Within HSE06, La$_{2}$C$_{2}$Se (space group C2/c) is found to have a formation energy per atom of -1.06 eV atom⁻¹.
AgAsO$_{3}$ (space group R$\bar{3}$) was studied in r2SCAN, where its formation energy per atom equals -0.99 eV atom⁻¹.
Within r2SCAN, Nb$_{9}$O$_{25}$As (space group I$\bar{4}$) is found to have a formation energy per atom of -2.75 eV atom⁻¹.
Within r²SCAN+rVV10, ordered Mg$_{0.25}$Cd$_{0.5}$Zn$_{0.25}$Se (space group I$\bar{4}$) is found to have a formation energy per atom of -0.93 eV atom⁻¹.
MgPr$_{2}$Ge$_{3}$ (space group Pnma) was studied in r2SCAN, where its formation energy per atom equals -0.77 eV atom⁻¹.
Within r2SCAN, PdTh (space group Cmcm) is found to have a formation energy per atom of -0.76 eV atom⁻¹.
Within r²SCAN+rVV10, MgZn3Te4 (space group I-42m) is found to have a formation energy per atom of -0.64 eV atom⁻¹.
Within r²SCAN+rVV10, ordered ZnSe$_{0.75}$S$_{0.25}$ (space group R3m) is found to have a formation energy per atom of -0.85 eV atom⁻¹.
Mo$_{2}$MgLa$_{4}$O$_{12}$ (space group P$\bar{1}$) was studied in r²SCAN+U, where its formation energy per atom equals -3.12 eV atom⁻¹.
TiCu$_{3}$Te$_{4}$ (space group P$\bar{4}$3m) was studied in r2SCAN, where its formation energy per atom equals -0.40 eV atom⁻¹.
BiYBa$_{2}$O$_{6}$ (space group R$\bar{3}$) was studied in r2SCAN, where its formation energy per atom equals -2.67 eV atom⁻¹.
Within PBE0, magnesium zirconium trioxide (space group R3c) is found to have a formation energy per atom of -3.25 eV atom⁻¹.